Calculations on the (11-20) surface plane of Nb₂GaC in R-3m, no. 166 (film 9.4 angstroms in thickness) with r²SCAN yield a surface energy σ of 2.42 J/m^2.